loss of one Br atom from adsorbed SiBrCl₃ to the surface, forming SiCl₃* and Br*, on Si-terminated NbSi₂(101̄2) | harmonic transition-state theory on r²SCAN+rVV10//rev-vdW-DF2 (remark: the same calculation in rev-vdW-DF2 missed its lab check on barriers) | log10 of the forward rate constant in s⁻¹ (200 °C) 8.0 | log10 of the forward rate constant in s⁻¹ (300 °C) 8.8 | log10 of the forward rate constant in s⁻¹ (400 °C) 9.3 | log10 of the backward rate constant in s⁻¹ (300 °C, per site at unit coverages) -2.4 | log10 of the reaction probability per collision from the gas (300 °C) -4.3
the reaction 2 Al(CH3CH(CH2)CH3)3(g) + NiCp(NO)(g) → NiAl(s) + AlCp(g) + 6 CH3C(CH2)CH3(g) + 3 H2(g) + NO(g) | RPBE//rev-vdW-DF2 (remark: this method missed its lab check, putting depositions too far uphill) | electronic reaction energy 3.20 eV | reaction free energy with each gas at 1 bar (200 °C) -3.38 eV | reaction free energy with each gas at 1 bar (300 °C) -4.56 eV | reaction free energy with each gas at 1 bar (400 °C) -5.74 eV
gas-phase dissociative ionization e⁻ + MoO(NMe2)2 → MoO(NMe2)⁺ + NMe2 + 2 e⁻ | B2GP-PLYP-D3(BJ)//ωB97X-D3(BJ) (remark: not checked against measurements) | thermochemical threshold energy at 0 K 10.57 eV
a-SiO₂ with a surface OH coverage of 4.1 per nm², full inhibitor layer of hexanethiol (bound by HexSH + OH* → C6H13S* + H2O), 1.45 nm² supercell, coverage of 3.4 molecules/nm² | r²SCAN+rVV10 (remark: one patch of a glass that a learned potential made; the full layer is unfavourable at 200 °C and 100 Pa; the slab has a lower form; this layer may not form) | highest occupied level of the slab (relative to vacuum) -5.30 eV | lowest unoccupied level of the slab (relative to vacuum) -1.08 eV
gas-phase reaction [NbI5]2 → 2 NbI5 | a collision-limit estimate on PBE0-D3(BJ) (remark: not checked against measurements; at the collision or kT/h limit) | log10 of an upper bound on the high-pressure rate constant in s⁻¹ (300 °C) 13.1
monoclinic (P21/c) HfO2 with N on 1.56% of the anion sites and F on 1.56% of the anion sites, stress-free, Hf32O62NF cell | r²SCAN (remark: not checked against measurements) | shortest edge of the pseudocubic cell 5.122 Å | middle edge of the pseudocubic cell 5.180 Å | longest edge of the pseudocubic cell 5.301 Å
fcc Rh(110) with one adsorbed O atom per cell, 123 Å² surface cell | PBEsol + Boltzmann transport (remark: the same calculation in r2SCAN missed its lab check) | diffuseness 1 - p of electron scattering (share of drift momentum lost, 0 if specular) 0.579 | added resistivity times thickness per surface of a thick film (averaged over current directions) 3.47 μΩ cm nm | added resistivity times thickness per surface of a thick film (current along [1-10]) 2.83 μΩ cm nm | added resistivity times thickness per surface of a thick film (current along [001]) 4.12 μΩ cm nm | diffuse-scattering cross-section per defect 12.1 Å² | rise in resistivity times thickness over the clean surface's, scaled to one defect per nm² 0.72 μΩ cm nm
the reaction cyclo[CH(O)CHCHCHCHCH]* → cyclo[CCHCH(O)CHCHCH]* + H* on Ir(111) | rev-vdW-DF2 (remark: this method missed its lab check) | activation barrier from the adsorbed reactant 1.03 eV
gas-phase reaction WO2Cl2 + H2 → WO2HCl + HCl | transition-state theory on r²SCAN-D4//PBE0-D3(BJ) (remark: not checked against measurements) | log10 of the rate per molecule in s⁻¹ under 100 Pa of the co-reactant (200 °C) -11.6 | log10 of the rate per molecule in s⁻¹ under 100 Pa of the co-reactant (300 °C) -8.9 | log10 of the rate per molecule in s⁻¹ under 100 Pa of the co-reactant (400 °C) -7.0
CuAl2 (I4/mcm), O migration by the interstitial mechanism, at the highest saddle for diffusion in three dimensions, O next to 2 Al and 2 Cu | r²SCAN | shortest O-Al distance 1.74 Å | shortest O-Cu distance 2.21 Å | distance of O from the nearest ideal Al site 1.43 Å | length of O's hop 4.24 Å
Ru (elemental ruthenium) (P6₃/mmc), isolated 0.68 nm thick (112̄0) slab, [0001] transport, 5 ML slab, 300 K | r²SCAN (remark: not checked against measurements; magnetic here, unlike the bulk, perhaps spuriously; functionals differ widely on its moments) | ballistic conductance per width (Fermi level shifted by -0.2 eV) 10.5 G₀/nm | ballistic conductance per width (Fermi level shifted by -0.1 eV) 9.98 G₀/nm | ballistic conductance per width (Fermi level shifted by +0.1 eV) 10.4 G₀/nm | ballistic conductance per width (Fermi level shifted by +0.2 eV) 10.8 G₀/nm
L12 HfRh₃ | r²SCAN with spin–orbit coupling (remark: not checked against measurements) | Fermi surface area summed over both spins 40.8 Å⁻² | mean Fermi velocity 5.60 ×10⁵ m/s | density of states at the Fermi level 0.804 states/(eV atom)
bare W(110), reaction Mo(NtBu)2(NMe2)2 → Mo(NtBu)2(NMe2)* + NMe2* (Mo(NtBu)2(NMe2)2 = bis(tert-butylimido)bis(dimethylamido)molybdenum) at a full inhibitor layer of bis(dimethylamino)dimethylsilane (bound by SiMe2(NMe2)2 → SiC4H12N* + C2H6N*; 1.3 per nm²), less one molecule per cell,, 1.48 nm² cell, gas at 10 Pa | transition-state theory on rev-vdW-DF2//r²SCAN+rVV10 (remark: not checked against measurements; an unconfirmed saddle; the inhibitors move aside, over an unknown barrier; with estimated vibrations) | log10 of the reverse rate constant in s⁻¹ (250 °C) 7.3 | log10 of the reaction probability per collision (250 °C) 0.0
monoclinic ZrO2 (P21/c), C on O's site, charge +2, spin 1, on the O site with 3 Zr at a mean 2.09 Å, about C1 symmetry, nucleus: Zr with 6 O at 2.03 to 2.32 Å and 1 C at 2.44 Å, 2.44 Å from the atom with the most spin | DD-PBE0 on HSE06 geometries (remark: this charge is never the stable one; the ground state is unsure; the isotropic part is numerically unsure by about 3 MHz; the isotropic part lacks core polarization) | isotropic ⁹¹Zr hyperfine coupling a -25.9 MHz
InGaZnO4 (P2/m), Sn on In's site next to Zn on Ga's site, with its cations ordered, in its lowest form at each charge | HSE (remark: not checked against measurements) | change in formation energy at a hydrostatic volume change of -1.5% (charge 0) 24 meV | change in formation energy at a hydrostatic volume change of +1.5% (charge 0) -28 meV | change in formation energy at -2% biaxial strain in the (001) plane (charge 0) -28 meV | change in formation energy at +2% biaxial strain in the (001) plane (charge 0) 71 meV | change in formation energy at -1% strain under uniaxial stress along [100] (charge 0) -17 meV | change in formation energy at +1% strain under uniaxial stress along [100] (charge 0) 19 meV
Ca/Hf co-substituted wurtzite Al₀.₇₅Sc₀.₂₅N with cation-site fractions of 8.33% Ca and 8.33% Hf, zero stress, one Al₂₈Sc₁₂Hf₄Ca₄N₄₈ special quasirandom structure (SQS), single-domain | DFT-LDA (remark: not checked against measurements) | piezoelectric constant e33 3.04 C/m² | piezoelectric constant e31 -0.83 C/m² | piezoelectric constant e15 -0.27 C/m² | piezoelectric constant e31,f of a clamped film -3.35 C/m²